| Formula | Symmetry | Functional | Total magnetic moment per atom [μB/atom] |
|---|---|---|---|
| ordered Li2Ba0.5Ca0.5Te2 | P2/m | HSEsol | 0.0 |
| Ba3Sn5 | Cmcm | DFT (r2SCAN) | 0.0 |
| W3FeB4 | Pmm2 | DFT (r2SCAN) | 0.0 |
| Mn4PBr5 | C2/m | r2SCAN+U+rVV10 | 0.0 |